| Crystal | System | Functional | Remark | ΔΔE_TS (covered − clean, each vs. gas phase) [eV] |
|---|---|---|---|---|
| the reaction CH3CH2OH* → CH3CH2O* + H* on Ru(0001) precovered with 2.9 tmm per nm² | 1.02 nm² cell, tmm: trimethylenemethane | optB88-vdW//rev-vdW-DF2 | the same calculation in rev-vdW-DF2 missed its lab check on clean surfaces' barriers; it binds differently on the clean surface | 0.49 |